Calculated properties

compound	space group	system	method	remark	energy of formation [eV/atom]
TiSiSb	P4/nmm	-	SOGGA	doubtful: it includes the strain energy of another functional's geometry	-0.62
YLuF6	Fm-3m	-	PET-MAD-S 1.6 (machine-learned potential)	-	-4.38
L12 Pt3In	-	-	HSE06 hybrid DFT	doubtful: it includes the strain energy of another functional's geometry	-0.52
Ti4N3	I4/mmm	-	HSE06 hybrid DFT	-	-1.66
Nb3W3Mo2	Immm	-	r2SCAN meta-GGA	-	-0.09
Ba6PdAg5	Cmmm	-	N12	doubtful: it includes the strain energy of another functional's geometry	-0.16
Nb2Al3Pt3	Pmmn	-	DFT-LDA	doubtful: it includes the strain energy of another functional's geometry	-0.58
SrAu2SiTe3Se	P1	-	SG4	-	-0.45
Ga2SiS	I-42d	-	DFT (PBEsol)	-	-0.27
YbGa2Al2	I4/mmm	-	r2SCAN meta-GGA	-	-0.44
Zr2IClBr4	Amm2	-	SevenNet-0 (machine-learned potential)	doubtful: it includes the strain energy of another functional's geometry	-1.49
Hg2ZnCd3S2Se4	P1	-	DFT (PBEsol)	doubtful: it relaxed to a cell whose proportions differ from the given one's by over 8%	-0.48
InHf3Zr2N4	Cm	-	BEEF-vdW	-	-0.79
WMo2S4Te2	Cm	-	rev-vdW-DF2	doubtful: it includes the strain energy of another functional's geometry	-0.71
Mo5Ag	C2/m	-	HSE06 hybrid DFT	doubtful: it includes the strain energy of another functional's geometry	0.36
MgAsTe2Br	C2/m	-	MACE-MPA-0 (machine-learned potential)	-	-0.62
AlGa3Sb2As2	Amm2	-	HSE06 hybrid DFT	-	-0.29
Pb6Se5S	P-62m	-	HSE06 hybrid DFT	-	-0.54
Pd8CdGa3	P1	-	HSE06 hybrid DFT	-	-0.70
Sc2RuBi	P4/mmm	-	r2SCAN+SOC	-	-0.58
Co2Ni3Si10	I4/mmm	-	DFT-LDA	doubtful: it includes the strain energy of another functional's geometry	-0.56
Ta8NiPt3	P422	-	r2SCAN meta-GGA	-	-0.42
CaThI6	C2/m	-	MACE-MPA-0+D3(BJ) (machine-learned potential)	-	-1.71
MnFeS3	P2_1/m	-	MACE-MPA-0 (machine-learned potential)	-	-0.49
Ba2ZnO3	C2/c	-	r2SCAN+D3(BJ)-ATM	-	-2.50
Rb2KCu3As2	R-3m	-	r2SCAN meta-GGA	-	-0.36
ZrSnS4	P2_1/m	isolated sheet, 1 layer	rVV10	-	-0.99
Nb6Mo5Co	Immm	-	r2SCAN meta-GGA	-	-0.09
WRu2Ga	P4/mmm	-	DFT (PBEsol)	-	-0.20
MgZn7SSe7	Cm	-	MACE-MPA-0+D3(BJ) (machine-learned potential)	-	-0.77
SrIr2Si2	P4/nmm	-	HSE06 hybrid DFT	doubtful: it includes the strain energy of another functional's geometry	-0.89
Sc4Rh5In	P4/mmm	-	vdW-DF2	doubtful: it includes the strain energy of another functional's geometry	-0.89